With RPBE, we obtain for diffusion of the Si self-interstitial along the coincidence interface of Si-terminated NiSi2(111) with N-terminated TiN(111) (matched at 7:12 surface cells, rotated by 10.9°, TiN strained by -2.8% and -2.8%) (remark: the same calculation in r2SCAN missed its lab check; an idealized interface) a migration barrier (along [-101]) of 1.23 eV and a migration barrier (along [1-21]) of 1.23 eV.
With r2SCAN ΔSCF on r2SCAN+rVV10 geometries, we obtain for a C atom (bonded to 3 C and N; C-C 1.53 Å, C-N 1.56 Å) of intact adsorbed SiH2(NHtBu)2 on clean β-Si3N4(0001) slab (coverage 0.67 per nm²) (remark: its lab check passed, but had no case like this; the surface is metastable, as it has a lower form; partly dissociated, with a bond stretched by over 18%; at best metastable, as a reacted form is lower) a core-level C 1s binding energy (from the vacuum level of the adsorbate-free surface, calibrated to one measured line) of 292.10 eV.
Calculations on an N vacancy near the interface of SiO2 on Si3N4 (model 2) (1.2 Å into the amorphous Si3N4 from interface 2, at a site bonded to 3 Si, Fermi level at the VBM of amorphous Si3N4, against N2 molecules) with HSE06 (remark: one site in one model; not checked against measurements) yield a formation energy (charge 0) of 4.69 eV and a formation energy (charge -1) of 6.07 eV.
Calculations on a defect pair of an In vacancy and a N-for-O substitution in monoclinic indium gallium zinc oxide (InGaZnO4) in P2/m (Ga and Zn ordered in rows, charge +1, spin 1/2, on the In site with 6 O at a mean 2.19 Å and the O site with 1 Ga and 3 In at a mean 2.15 Å, about C1 symmetry, nucleus: Zn with 4 O at 1.93 to 2.16 Å, 3.84 Å from the atom with the most spin) with r2SCAN on HSE06 geometries yield a quadrupole coupling eQVzz/h of ⁶⁷Zn of 30.2 MHz and a net spin on the atom (in its Voronoi cell) of 0.003 electrons.
With rev-vdW-DF2, we obtain for CH2CCHCC* → CHCCHCC* + H* on the Al-terminated NiAl(100) surface (remark: this method missed its lab check) an activation barrier from the adsorbed reactant of 0.89 eV.
Calculations on an In atom (bonded to 5 O; 3.90 Å from the defect) at interstitial H (charge -1; as a hydroxyl; nearest metals In at 2.7 Å, In at 2.8 Å, In at 2.9 Å, In at 3.2 Å and In at 3.7 Å) in amorphous In2O3 (a-In2O3) with LAK on r2SCAN geometries (remark: such values missed their lab check, which had only other elements; a learned potential made the glass; metals trap two of the electrons, and in HSE06 such forms are almost never as stable as charge +1) yield a quadrupole coupling C_Q of ¹¹⁵In of 231 MHz.
With HSE06, we obtain for Mo on Al's site in wurtzite AlN in P63mc (charge +2, spin 1/2, about Cs symmetry, nucleus: N with 1 Mo at 1.95 Å and 3 Al at 1.96 Å, 1.95 Å from the atom with the most spin) an isotropic ¹⁴N hyperfine coupling a of -2.00 MHz, an axial ¹⁴N hyperfine coupling b (A∥ = a + 2b) of 3.26 MHz, a quadrupole coupling eQVzz/h of ¹⁴N of -0.82 MHz, a field-gradient asymmetry η of 0.20, a net spin on the atom (in its Voronoi cell) of 0.053 electrons and a net p spin on the atom (in its PAW sphere) of 0.020 electrons.
With rev-vdW-DF2, we obtain for an interstitial F atom just below the stepped (211) surface of iridium (the most weakly bound atom of an adsorbed layer of 5.5 F atoms/nm² (4 per cell), with the others left on the surface, most stable site up to 2.15 Å deep) (remark: a host atom moved far off its site; metastable, as a structure with a displaced host atom lies lower) a largest displacement of a host atom (in the cell, from all its F atoms together) of 1.46 Å and a strain energy of the host lattice (in the cell, from all its F atoms together) of 2.18 eV.